Simulation summary

Mg2 Mn1 N4 Nb1 (P2/m) by r2SCAN+SOC -> spin-only magnetisation 0.53 T
Ge1 Mn2 V1 (Fm-3m) by r2SCAN+SOC -> spin-only magnetisation 1.03 T
Cu6 Fe1 Ge1 S8 (F-43m) by r2SCAN+SOC -> spin-only magnetisation 0.10 T